With vdW-DF3-opt1, we obtain for Y2Ir2Ga (space group Immm) a formation energy of -0.9 eV per atom.
With r²SCAN, we obtain for orthorhombic Nb<sub>11</sub>Os (space group #71) (P = 6 GPa) a volume of 17 Å³ per atom.
Calculations on tetragonal Pt<sub>2</sub>RhSn (space group #123) with HSE yield a density of states within about 0.2 eV of the Fermi level of 0.497 states/eV per atom and a mean Fermi velocity of 3.545 10⁵ m/s.
With r²SCAN, we obtain for AlO<sub>3</sub>Y perovskite (P = 6 GPa) a longest distance from Y to its first shell of neighbours of 2.558 Å and a change in volume of -2.688 %.
With CAM-B3LYP+SOC, we obtain for monoclinic Ag<sub>2</sub>HgSSnTe<sub>3</sub> (space group #8) (P = 6 GPa) a calculated smallest direct gap of 2.873 eV.
With GGA-PBEsol, we obtain for trigonal BaGaSb (space group #156) a bulk modulus of 39 GPa.
Calculations on orthorhombic ordered Hf<sub>0.5</sub>Ti<sub>0.5</sub>SiO<sub>4</sub> (space group #21) (ε = -2.25% along [010], all other strain components zero) with GGA-PBEsol yield an energy relative to the unstrained cell of 5.378 meV/atom and a uniaxial stress, positive in tension of -7.260 GPa.
Calculations on cubic Mo<sub>5</sub>V<sub>3</sub> (space group #229) with GGA-PBEsol yield a bulk modulus of 255 GPa.
Calculations on Ti6Mo2CuNi3 (space group I4mm) with HSEsol (remark: doubtful: the cell and its end members may not have kept one structure) yield an energy of mixing from Ti3MoCu2 and Ti3MoNi2 in the P4/mmm structure of 5.299 meV/atom.
Calculations on orthorhombic Cs<sub>2</sub>S<sub>2</sub>Te (space group #36) with r²SCAN yield a calculated band gap of 1.5 eV.
Calculations on orthorhombic MgNOSc (space group #51) with vdW-DF3-opt2 yield a volume of 12 Å³ per atom.
With r²SCAN, we obtain for monoclinic LaO<sub>4</sub>Ta (space group #12) a mean distance from the La site to its 6 nearest neighbours of 2.428 Å.